Computed values

N2O(a) → NO(a) + N(a) on the Mo(110) surface with a preadsorbed oxygen density of 10.7 atoms/nm², 1.12 nm² of surface per periodic cell by harmonic transition-state theory on optB88-vdW//rev-vdW-DF2 (remark: the same calculation in rev-vdW-DF2 missed its lab check on clean surfaces' barriers; the layer has a lower arrangement that the search missed; the barrier may be far too high, as the path may not begin at the reactant's lowest pose; the layer rearranges into a higher form than its reference, and a lower one may exist; the barrier may be far too high, as the top wasn't joined to the reactant; no saddle, as the path falls straight to the products) → log10 of the reactive sticking probability at 300 °C, assuming no blocking by the layer 0.0
CH3OH(ads) → CH2OH(ads) + H(ads) on Me-amd-precovered (2.4 nm⁻²) Ru(10-15), 1.69 nm² cell, Me-amd: N,N'-dimethylacetamidinate by harmonic transition-state theory on RPBE//rev-vdW-DF2 (remark: any barrier to entering the layer is left out) → log10 of the reactive sticking probability at 300 °C, assuming no blocking by the layer -13.0